First-principles data

## BaPtPdAl2 in Cmme
MACE-MPA-0 (machine-learned potential) results
ΔEf: -0.81 eV/atom

## La2PbI2 in P-3m1
r2SCAN+D3(BJ) results
ΔEf: -1.54 eV/atom

## BiSbSeTe2 in Cm
rev-vdW-DF2 results
ΔEf: -0.21 eV/atom

## Cu2ZnSiS3Te in Cc
r2SCAN results
remark: doubtful: it includes the strain energy of another functional's geometry
ΔEf: -0.50 eV/atom

## CsI2Br in Pnma
SevenNet-l3i5 (machine-learned potential) results
ΔEf: -1.06 eV/atom

## ordered Cs0.4Li0.6Br in C2/m
r2SCAN results
ΔEf: -1.97 eV/atom

## Ga2S3 in Cmc2_1, freestanding sheet, 1-layer slab
mBEEF results
remark: doubtful: it includes the strain energy of another functional's geometry
ΔEf: -0.65 eV/atom

## LuCuAs2 in P4/nmm
HSE06 results
remark: doubtful: it includes the strain energy of another functional's geometry
ΔEf: -0.89 eV/atom

## HfSc5Ru8In2 in P2/m
PET-OMat-S (machine-learned potential) results
ΔEf: -0.43 eV/atom

## Fe3GaAl2 in P4/mmm
PET-OMat-S (machine-learned potential) results
ΔEf: -0.23 eV/atom

## V3BC in Cmcm
LDA results
remark: doubtful: it includes the strain energy of another functional's geometry
ΔEf: -0.63 eV/atom

## NaHClBr in Cm
HSE06 results
ΔEf: -1.12 eV/atom

## CrFeCoGa in F-43m
MACE-MPA-0 (machine-learned potential) results
ΔEf: -0.07 eV/atom

## MnSnS3 in P2_1/m
rev-vdW-DF2 results
ΔEf: -0.44 eV/atom

## Y2Co3RhB4C2 in C222
OFR2 results
remark: doubtful: it includes the strain energy of another functional's geometry
ΔEf: -0.53 eV/atom

## YClBr2 in C2/m
rVV10 results
ΔEf: -2.29 eV/atom

## YPtAg in Cmcm
MACE-MPA-0 (machine-learned potential) results
ΔEf: -0.83 eV/atom

## SrCuMnSe3 in Cmcm
MACE-MPA-0 (machine-learned potential) results
ΔEf: -0.89 eV/atom

## Ag3Al in P-6m2
AM05 results
remark: doubtful: it includes the strain energy of another functional's geometry
ΔEf: -0.07 eV/atom

## Sr4Ag in Fdd2
LDA results
remark: doubtful: it includes the strain energy of another functional's geometry
ΔEf: -0.07 eV/atom

## Ga2Al2B2As5P in C2
PET-OMAD-S (machine-learned potential) results
ΔEf: -0.12 eV/atom

## Rb5Cl4I in C2/m
HSE06 results
ΔEf: -1.97 eV/atom

## YAsS4 in P-1
PET-OMAD-S+D3(BJ) (machine-learned potential) results
ΔEf: -0.98 eV/atom

## Sc5SiS4 in I4/m
LDA results
ΔEf: -1.99 eV/atom